{"compound": "MgV2O2F6", "space_group": "C2", "system": "neutral interstitial O (O_i), 33-atom cell, from the pure elements", "method": "DFT (LDA)", "remark": "doubtful: it includes the strain energy of another functional's geometry", "formation energy E_f [eV]": 0.82}
{"compound": "ordered W0.25Mo0.75S2", "space_group": "P-6m2", "system": "neutral S vacancy defect (VS) (site 4 of 4), 48-atom cell, from the pure elements", "method": "rev-vdW-DF2", "formation energy E_f [eV]": 3.25}
{"compound": "copper diphosphide", "space_group": "P21/c", "system": "neutral H interstitial defect (H_i), 24-atom cell, Cu-rich", "method": "rev-vdW-DF2", "remark": "doubtful: it includes the strain energy of another functional's geometry", "formation energy E_f [eV]": 1.42}
{"compound": "Ca2Y3S6", "space_group": "C2/m", "system": "neutral Xe interstitial defect (Xe_i), 33-atom cell, from the pure elements", "method": "DFT-HSE06", "remark": "doubtful: it includes the strain energy of another functional's geometry", "formation energy E_f [eV]": 3.81}
{"compound": "W3VS7Se", "space_group": "P3m1", "system": "neutral S vacancy defect (Va_S) (site 6 of 7), 36-atom cell, from the pure elements", "method": "HSE06+D3(BJ)", "remark": "doubtful: it includes the strain energy of another functional's geometry", "formation energy E_f [eV]": 4.02}
{"compound": "AcZn2PN4", "space_group": "I-42m", "system": "neutral Zn vacancy defect (VZn), 32-atom cell, from the pure elements", "method": "r2SCAN+D4", "formation energy E_f [eV]": 2.77}
{"compound": "YSc2Pd4In", "space_group": "R-3m", "system": "neutral Y on the In site (YIn), 32-atom cell, from the pure elements", "method": "DFT (LDA)", "remark": "doubtful: it includes the strain energy of another functional's geometry", "formation energy E_f [eV]": -0.16}
{"compound": "barium aluminum niobate", "space_group": "P4/mmm", "system": "neutral Nb vacancy defect (VNb), 40-atom cell, from the pure elements", "method": "MS2", "remark": "doubtful: it includes the strain energy of another functional's geometry", "formation energy E_f [eV]": 13.68}
{"compound": "LuScB2O6", "space_group": "R-3", "system": "neutral Sc vacancy, 40-atom cell, from the pure elements", "method": "r2SCAN+D3(BJ)", "remark": "doubtful: it includes the strain energy of another functional's geometry", "formation energy E_f [eV]": 15.52}
{"compound": "Pd3AuSn2Sb6", "space_group": "R-3", "system": "neutral Sb on the Sn site (SbSn), 24-atom cell, from the pure elements", "method": "SevenNet-0 (machine-learned potential)", "formation energy E_f [eV]": -0.02}
{"compound": "YPt2Pd", "space_group": "P4/mmm", "system": "neutral Y vacancy defect (VY), 32-atom cell, from the pure elements", "method": "PET-OMat-S (machine-learned potential)", "formation energy E_f [eV]": 5.33}
{"compound": "Sc5Ir6Sn", "space_group": "C2/m", "system": "neutral B interstitial defect (B_i), 24-atom cell, from the pure elements", "method": "OFR2", "remark": "doubtful: it includes the strain energy of another functional's geometry", "formation energy E_f [eV]": 1.83}
{"compound": "ordered In0.25Al0.75P0.75As0.25", "space_group": "R3m", "system": "neutral In vacancy defect (VIn), 32-atom cell, from the pure elements", "method": "BLYP", "remark": "doubtful: it includes the strain energy of another functional's geometry", "formation energy E_f [eV]": 2.77}
{"compound": "Ta3W5C3N5", "space_group": "Pm", "system": "neutral N vacancy defect (VN) (site 1 of 5), 32-atom cell, from the pure elements", "method": "PET-MAD-S 1.6 (machine-learned potential)", "remark": "doubtful: it relaxed to a cell whose proportions differ from the given one's by over 8%", "formation energy E_f [eV]": 1.85}
{"compound": "TaWO4", "space_group": "Cm", "system": "neutral W vacancy defect (VW), 36-atom cell, from the pure elements", "method": "PET-MAD-S 1.6 (machine-learned potential)", "remark": "doubtful: it includes the strain energy of another functional's geometry", "formation energy E_f [eV]": 3.60}
{"compound": "Fe4Pt3Ni5", "space_group": "Pm", "system": "neutral Fe vacancy defect (VFe) (next to 2 Fe, 6 Ni and 4 Pt), 24-atom cell, from the pure elements", "method": "DFT-r2SCAN", "remark": "doubtful: it includes the strain energy of another functional's geometry", "formation energy E_f [eV]": 1.44}
{"compound": "PbCd2Se3", "space_group": "C2/c", "system": "neutral F interstitial, 36-atom cell, from the pure elements", "method": "DFT-HSE06", "remark": "doubtful: it includes the strain energy of another functional's geometry", "formation energy E_f [eV]": -1.42}
{"compound": "Y6GaTe5", "space_group": "C2/m", "system": "neutral Te vacancy defect (VTe) (site 2 of 3), 36-atom cell, from the pure elements", "method": "r2SCAN+SOC", "remark": "doubtful: it includes the strain energy of another functional's geometry", "formation energy E_f [eV]": 4.09}
{"compound": "Zr8C4O3", "space_group": "C2/m", "system": "neutral Zr vacancy defect (VZr) (next to 3 C and 2 O), 30-atom cell, from the pure elements", "method": "DFT-r2SCAN", "formation energy E_f [eV]": 3.59}
{"compound": "Cu14ZnIn", "space_group": "P4/mmm", "system": "neutral Cu vacancy defect (VCu) (site 5 of 5), 32-atom cell, from the pure elements", "method": "DFT-r2SCAN", "formation energy E_f [eV]": 0.93}
{"compound": "Ag5Al", "space_group": "P4/mmm", "system": "neutral Al on the Ag site (AlAg) (site 3 of 3), 24-atom cell, Ag-rich", "method": "AM05", "remark": "doubtful: it includes the strain energy of another functional's geometry", "formation energy E_f [eV]": -0.18}
{"compound": "ordered BeZnS1.6Te0.4", "space_group": "Cm", "system": "neutral Zn on the Be site (ZnBe) (site 3 of 5), 40-atom cell, from the pure elements", "method": "PET-OMAD-S (machine-learned potential)", "formation energy E_f [eV]": 0.38}
{"compound": "Hf2TiCu4Si4", "space_group": "C2/m", "system": "neutral Cu vacancy defect (VCu), 33-atom cell, from the pure elements", "method": "r2SCAN+rVV10", "remark": "doubtful: it includes the strain energy of another functional's geometry", "formation energy E_f [eV]": 0.70}
{"compound": "ordered Ga0.5Al0.5P0.5Sb0.5", "space_group": "Pm", "system": "neutral P vacancy defect (VP) (site 2 of 3), 24-atom cell, from the pure elements", "method": "DFT-r2SCAN", "formation energy E_f [eV]": 3.86}